DFT results

[RPBE//rev-vdW-DF2] reaction Ru(cymene)(tmm)* → Ru(CH2C(CH)CH2)(cymene)* + H* on Ru(0001), cymene: p-cymene, tmm: trimethylenemethane (remark: the path may rise further; only an estimate, as no saddle converged; the reactant is unbound in this method, so this means little; the top lies below the separated reactants or products): activation barrier from the adsorbed reactant = -0.12 eV
[DFT-HSE06] Si on C's site near the interface of SiO2 on the polar faces of 4H-SiC, 1.1 Å into the 4H-SiC from interface 1, the Si face, (0001), of 4H-SiC against SiO2, at a site bonded to 4 Si (remark: one site in one model; one charge is only metastable; this method missed its lab check): transition level above valence band of 4H-SiC (+2/+1) = -0.16 eV, transition level below conduction band of 4H-SiC (+2/+1) = 3.30 eV, transition level above valence band of amorphous SiO2 (+2/+1) = 2.01 eV, transition level below conduction band of amorphous SiO2 (+2/+1) = 5.46 eV
[HSE06 on r2SCAN geometries] amorphous multicomponent oxide with In, Ga and Zn cations in a mole ratio of 1:1:2, O atom (bonded to 2 In, 1 Ga and 1 Zn; 3.43 Å from the defect) at an O vacancy (charge +2; the missing O was bonded to 2 In and 2 Zn; nearest metals Zn at 2.0 Å, In at 2.4 Å, In at 2.4 Å, Zn at 3.0 Å and Ga at 3.4 Å) (remark: such values missed their lab check; a learned potential made the glass; includes a lasting rearrangement of the glass): quadrupole coupling C_Q of ¹⁷O = 2.59 MHz
[scalar-relativistic r2SCAN] yttrium–rhodium neutral-atom pair in isolation, Φ = V/VC, with VC the bare-nucleus Coulomb repulsion, lowest electronic state found (remark: not checked against measurements): screening function (0.7 Å apart) = 0.0238, screening function (0.8 Å apart) = 0.0164, screening function (0.9 Å apart) = 0.0110, screening function (1 Å apart) = 0.00723, screening function (1.1 Å apart) = 0.00476, screening function (1.2 Å apart) = 0.00309
[DFT-r2SCAN] fluorine incorporated in place of oxygen in a low-density amorphous InGaZnO₄ network (mass density 5.24 g/cm³), fluoride-type F with nearest neighbors Ga and Zn at 1.83 and 2.02 Å, defect in the +1 state (remark: a learned potential made the glass): highest harmonic wavenumber of the defect's atoms, with the host held = 509 cm-1, Bader charge of that F = -0.77 e
[rev-vdW-DF2] amorphous SiO₂ with a surface OH density of 4.1 nm⁻², band of the antisymmetric C-H stretch of CH3 bonded to N (the lower in wavenumber of 2 such; 3 modes per cell) at the reacting site before the step O-H* + O-Hf(NEtMe)3* → (O)2Hf(NEtMe)2* + HNEtMe (earlier: Hf(NEtMe)4 binds at O-H and loses NEtMe as HNEtMe), in-plane cell area of 1.5 nm² (remark: not checked against measurements; one small patch, and a learned potential made the glass): infrared intensity (per cell, field normal to the surface) = 2.0 km/mol
[unimolecular rate theory on ωB97M-V//PBE0-D3(BJ)] gaseous RhI3, 10 Pa in 100 Pa of N2 (remark: this method missed its lab check on main-group rates; the fastest channel needs a change of spin, so may be far slower; unsure, as CCSD(T) disagrees; a ground state's spin is unsure): log10 of an upper bound on the total one-step unimolecular decomposition rate in s⁻¹ (100 °C) = -7.4, log10 of an upper bound on the total one-step unimolecular decomposition rate in s⁻¹ (200 °C) = -3.6, log10 of an upper bound on the total one-step unimolecular decomposition rate in s⁻¹ (300 °C) = -1.2, log10 of an upper bound on the total one-step unimolecular decomposition rate in s⁻¹ (400 °C) = 0.4, temperature at which an upper bound on the total one-step unimolecular decomposition rate reaches 0.01 s⁻¹ = 260 °C
[transition-state theory on r2SCAN+rVV10] amorphous HfO2 with 6.7 OH per nm², reaction O-H* + SiPh(OMe)3 → O-SiPh(OMe)2* + MeOH (SiPh(OMe)3 = trimethoxy(phenyl)silane), 1.19 nm² cell, gas at 10 Pa (remark: this method missed its lab check on sticking probabilities; includes a surface proton's move; one patch of a glass that a learned potential made; the saddle covers only part of the step): Arrhenius activation energy of the reaction from the adsorbed state (250 °C) = 0.70 eV, log10 of the prefactor of the reaction from the adsorbed state in s⁻¹ (250 °C) = 13.1, log10 of the rate constant of the reaction from the adsorbed state in s⁻¹ (250 °C) = 6.4
[DLPNO-CCSD(T)/CBS//B3LYP-D4 plus ωB97M-V/SMD solvation with no outer waters and a literature proton hydration energy] the aqueous equilibrium [CrO2(OH)2] ⇌ [CrO3(OH)]⁻ + H⁺ (remark: the same calculation in ωB97M-V/SMD missed its lab check; the method's mean absolute error on like measurements is 4.4 log units; a large T1 diagnostic): pKa at 25 °C = -4.1
[harmonic transition-state theory on optB88-vdW//rev-vdW-DF2] H₂O* + Cl* -> HCl* + OH* step on the Si-terminated NiSi₂(111) slab (remark: the same calculation in rev-vdW-DF2 missed its lab check on barriers): log10 of the backward rate constant in s⁻¹ (300 °C, per site at unit coverages) = 11.2
[PBE0-D3(BJ)//ωB97X-D3(BJ)] the gas-phase dissociative ionization e⁻ + ZrF4(AsH3) → ZrF4⁺ + AsH3 + 2 e⁻ (remark: not checked against measurements): thermochemical threshold energy at 0 K = 13.93 eV
[LAK on r2SCAN geometries] amorphous multicomponent oxide with In, Ga and Zn cations in a mole ratio of 1:4:1, O atom (bonded to 1 In and 3 Ga; to 1 In and 2 Ga without the defect; 2.48 Å from the defect) at an O vacancy holding one H (charge -1; as H on metal; the missing O was bonded to 3 Ga; nearest metals Ga at 1.5 Å, Ga at 1.6 Å, Ga at 2.1 Å, Ga at 2.7 Å and Ga at 3.4 Å) (remark: such values missed their lab check; a learned potential made the glass; metals trap two of the electrons, and in HSE06 such forms are almost never as stable as charge +1): quadrupole coupling C_Q of ¹⁷O = 3.11 MHz
[harmonic transition-state theory on rev-vdW-DF2] dissociation of adsorbed SiHN(CH₃)₂ into SiN(CH₃)₂* and H* on Si-terminated t-WSi₂(112) (tetragonal) (remark: this method missed its lab check on barriers; the barrier may be too low, as DFT didn't follow the whole path): log10 of the backward rate constant in s⁻¹ (300 °C, per site at unit coverages) = 5.5
[ωB97M-V//ωB97X-D3(BJ)] gaseous FeF2(CO)4, name: tetracarbonyldifluoroiron (remark: not checked against measurements; a ground state's spin is unsure): vertical ionization energy = 9.48 eV, adiabatic ionization energy = 8.35 eV
[ωB97X-D3(BJ)] gaseous Zr(MeCp)2Me(OMe)⁻, doublet, anion of: methoxo(methyl)bis(methylcyclopentadienyl)zirconium (remark: the ion is at best metastable): MeCp-Zr-MeCp angle = 135 degrees, smallest MeCp-Zr-O angle = 106 degrees, largest MeCp-Zr-O angle = 108 degrees
[transition-state theory on optB88-vdW//r2SCAN+rVV10] OH- and NH-terminated β-Si₃N₄(0001) (6.0 OH/nm², 6.0 NH/nm²), reaction N-H* + Ru(dmpd)2 → N-Ru(dmpd)* + Hdmpd (Ru(dmpd)2 = bis(2,4-dimethylpentadienyl)ruthenium), 1.50 nm² slab cell, gas phase at 10 Pa (remark: r2SCAN+rVV10 missed its lab check on sticking probabilities; a higher saddle may lie on the way; the slab has a lower form; with estimated vibrations): log10 of the rate constant of the reaction from the adsorbed state in s⁻¹ (250 °C) = -7.7
[PBEsol + Landauer transport] S on the Ni site at the Σ3 (111)[11̄0] symmetric tilt grain boundary of CsCl-type NiAl, solute coverage of 1.76 nm⁻² (remark: the same calculation in r2SCAN missed its lab check on pure metals' clean boundaries; may not be converged): specific resistance added to the clean boundary's = 0.424 fΩ m², specific resistance = 1.10 fΩ m², mean electron reflection probability = 54.4 %, Landauer conductance per area = 0.4933 ×10¹⁵ S/m²
[r2SCAN+rVV10//rev-vdW-DF2] SiCl₂SiCl₃ adsorbed on Si-terminated CoSi₂(111) precovered with 2.7 Co per nm², in-plane cell area 1.12 nm² (remark: the same calculation in rev-vdW-DF2 missed its lab check on clean surfaces; may include the slab's own magnetism; an adsorbate has partly split): formation energy (against HCl(g), SiH4(g) and H2(g)) = -6.52 eV, change in adsorption energy from the clean surface (positive if weaker) = -1.11 eV
[rev-vdW-DF2 with HSE06 band edges] CuAu-ordered GaAlAs2 (P-4m2), interstitial Ti, an ordered alloy, with the pure elements as reservoirs (remark: a lower state may be missing; not checked against measurements): formation energy with Fermi level in mid gap = 1.65 eV, most stable charge with Fermi level in mid gap = 1 e
[DD-RSH-CAM] 2H-tungsten(IV) selenide, carbon-on-tungsten substitution (C_W): transition level above valence band (0/-1) = 0.66 eV, transition level below conduction band (0/-1) = 0.85 eV
[one-shot HSE06 on r2SCAN+rVV10 orbitals and geometries] free-standing ZrO₂ slab (parent phase: monoclinic P21/c, orientation: (1̄01), cation layers: 8), 1 O per face in a 35 Å² surface unit cell, each replaced with 2 F (remark: not checked against measurements; the k-mesh can miss a band edge): electron affinity (from the bulk band edge, mean of both faces) = 4.03 eV
[rev-vdW-DF2] reaction hfac* + HI* → Hhfac* + I* on Ir(111), Hhfac: hexafluoroacetylacetone (enol), hfac: hexafluoroacetylacetonate (remark: this method missed its lab check): activation barrier from the separately adsorbed reactants = 0.01 eV
[detailed balance with unit sticking on optB88-vdW//rev-vdW-DF2] SiI₃CH₃ adsorbate on a Mo/Si-terminated (110) slab of tetragonal MoSi₂ (remark: the same calculation in rev-vdW-DF2 missed its lab check on binding energies): log10 of the desorption rate constant in s⁻¹ (200 °C) = -12.8, log10 of the desorption rate constant in s⁻¹ (300 °C) = -7.5, log10 of the desorption rate constant in s⁻¹ (400 °C) = -3.8
[optB88-vdW//rev-vdW-DF2] Si₂Cl₆* on Si-terminated PtSi(011) (setting with b < a < c) (remark: the same calculation in rev-vdW-DF2 missed its lab check on binding energies): harmonic free energy of adsorption at 10 Pa (200 °C) = 0.63 eV, harmonic free energy of adsorption at 10 Pa (300 °C) = 0.88 eV, harmonic free energy of adsorption at 10 Pa (400 °C) = 1.14 eV